Calculations on the (110) face of MoMn2Al (Fm-3m, No. 225) (8.2 Å thick film) with GGA-PBEsol yield a computed E_g of 0.00 eV. Calculations on the (100) face of PdNiGeSi (Pmn2_1, No. 31) (5.0 Å thick film) with r2SCAN meta-GGA yield a γ_surf of 1.34 J/m2. Calculations on the (110) face of RuPtNi2 (P4/mmm, No. 123) (9.3 Å thick film) with DFT-LDA yield a vacuum work function of 5.43 eV. Calculations on K_Ba (site 2 of 2) in BaSb (P-62m, No. 189) (site fraction 1/18) with PET-OMat-S (machine-learned potential) yield a substitution energy of 1.37 eV. Calculations on a neutral Sn interstitial in SnCl2 (C2/m) (27-atom cell, Cl-rich) with r²SCAN+rVV10 yield an E_form of 4.66 eV. Calculations on Ba2N2F (C2/c) with r2SCAN meta-GGA yield a V/N of 19.8 Å³/atom. Calculations on Sb3Te4 (Cmmm) with HSE06 hybrid DFT yield a V/N of 33.3 Å³/atom. Calculations on the (010) face of Y3RhNi (P2_1/m, No. 11) (11.8 Å thick film) with r2SCAN meta-GGA yield a mean nearest-neighbour (NN) spacing of 2.673 Å, a geometric slab thickness excluding atomic radii of 10.74 Å and a shortest nearest-neighbor distance of 2.269 Å.